Calculated properties

DFT (r2SCAN) run on LiCu₇Ga₈O₁₆ (P1) finished: volume per atom = 12 Å³ per atom
DFT (r2SCAN) run on FeCoSi₂ (P2₁) finished: volume per atom = 11 Å³ per atom
DFT (PBEsol) run on Nb₄GaC₂ (P6₃/mmc) finished: volume per atom = 14 Å³ per atom
DFT (r2SCAN) run on Hf₂TcGa₂ (P4/mbm) finished: volume per atom = 17 Å³ per atom
DFT (r2SCAN) run on SmGG (Ia3̄d) finished: volume per atom = 12 Å³ per atom
DFT (r2SCAN) run on CuZn₃InS₅ (P1) finished: volume per atom = 20 Å³ per atom
DFT (r2SCAN) run on Ca₁₂IrV₇O₃₂ (P1) finished: volume per atom = 13 Å³ per atom
DFT (r2SCAN) run on Sc₇SbS₅ (Cmcm) finished: volume per atom = 19 Å³ per atom
DFT (r2SCAN) run on Mg₂GeN₂ (P4₂/mbc) finished: volume per atom = 12 Å³ per atom
DFT (r2SCAN) run on Mo2O3 (P4/mbm) finished: volume per atom = 13 Å³ per atom
r2SCANh run on Mg₈Hg₇CdZn₁₆S₃₂ (P4̄2m) finished: volume per atom = 22 Å³ per atom
DFT (r2SCAN) run on Pr₃HoO₆ (R3̄) finished: volume per atom = 17 Å³ per atom
r2SCAN+rVV10 run on GeSbTe₃ (R3m) finished: volume per atom = 30 Å³ per atom
DFT (r2SCAN) run on CaNi₂Sn (P6₃/mmc) finished: volume per atom = 20 Å³ per atom
r2SCAN+rVV10 run on GaSb3O6 (Cmc21) finished: volume per atom = 15 Å³ per atom
DFT (r2SCAN) run on Li2Zn3Ge6O16 (P21) finished: volume per atom = 10 Å³ per atom